Formula  Symmetry  Method  Remark  Result
W(110) coating on polar orthorhombic hafnia-structured ZrO2(100)  -  r2SCAN+rVV10 with HSE06 band edges  -  Schottky barrier Φn 1.41 eV
orthorhombic potassium yttrium carbide (KYC3)  Pmmn  r2SCAN  -  ΔHf -0.15 eV per atom
tetragonal hafnium gallium nitride (Hf8Ga4N)  P4/mmm  r2SCAN  -  V/N 18.2 A^3/atom
cubic NaCl(100)/tetragonal Zn3P2(001) heterointerface  -  r2SCAN+rVV10 with HSE06 band edges  -  valence-band offset (film minus the substrate) -4.95 eV; conduction-band offset (film minus the substrate) 0.569 eV
Cmcm Hf3AlN(021) on Fm-3m CaO(100), fit 2  -  r2SCAN+rVV10 with HSE06 band edges  this method failed a lab check: a barrier's change between two metals on one substrate  Schottky barrier Φn 1.95 eV; Schottky barrier Φp 3.36 eV
interface of Ga0.4375In0.5625As with Al0.625Ga0.375As0.6875Sb0.3125 grown on In0.375Al0.625As(001)  -  HSE06 + spin-orbit coupling  -  conduction-band offset (second layer minus the first layer) 0.948 eV; valence-band offset (first layer minus the second layer) 0.0210 eV; calculated band gap Eg of the first layer 0.625 eV; calculated band gap Eg of the second layer 1.59 eV
cubic AgCl(100)/orthorhombic BaNb2O6(021) heterointerface  -  r2SCAN+rVV10 with HSE06 band edges  -  valence-band offset (film minus the substrate) 1.27 eV; conduction-band offset (film minus the substrate) -0.711 eV
tetragonal WSi2(101) with a rhombohedral PdCoO2(0001) overlayer, lattice match 2  -  r2SCAN+rVV10  -  work per unit area to separate the interface into two free surfaces 5.10 J m⁻²; shortest interfacial contact distance 2.15 Å; Φ(film) − Φ(substrate) -0.610 eV
tetragonal TaO2(101)/SnSe(100) [Pnma] stack, lattice match 2  -  r2SCAN+rVV10 with HSE06 band edges  this method failed a lab check: a barrier's change between two metals on one substrate  Schottky barrier Φn -0.287 eV; Schottky barrier Φp 1.27 eV
W0.75Mo0.25Te2/ZrSeS heterobilayer  -  r2SCAN+rVV10 with HSE06 band edges  unreliable, as it has next to no gap; this method failed a lab check: barrier for holes  valence-band offset (bottom layer minus the top layer) -1.28 eV
P63/mmc Zr2N2S(0001) on R-3m RbTbS2(0001)  -  r2SCAN+rVV10  -  work per unit area to separate the interface into two free surfaces 0.271 J m⁻²; shortest interfacial contact distance 3.07 Å; interface dipole (ID) 2.43 eV
interface of In0.3125Ga0.6875As0.75Sb0.25 with Al0.625Ga0.375As0.4375Sb0.5625 grown on InP(001)  -  HSE06 + spin-orbit coupling  -  conduction-band offset (second layer minus the first layer) 0.911 eV; valence-band offset (first layer minus the second layer) 0.0809 eV; calculated band gap Eg of the first layer 0.495 eV; calculated band gap Eg of the second layer 1.49 eV